| Compound | Symmetry | Functional | Result |
|---|---|---|---|
| vanadyl molybdate | P4/n | r2SCAN+U+rVV10 | electron density-of-states effective mass 2.8 m_0; effective density of states for electrons at T = 300 K 1.2e+20 cm⁻³; spacing of the two lowest conduction bands in the spin channel of the CBM 0.00 eV; effective mass of holes 16 m_0; hole DOS mass mdh 27 m_0; effective DOS Nv (T = 300 K) 3.5e+21 cm⁻³ |
| C2H4N6O4 | P-1 | r2SCAN+rVV10 | electron density-of-states effective mass 12 m_0; effective density of states for electrons at T = 300 K 1e+21 cm⁻³; energy difference between the first and second conduction bands 0.00 eV; effective mass of holes 47 m_0; hole DOS mass mdh 15 m_0; effective DOS Nv (T = 300 K) 1.4e+21 cm⁻³ |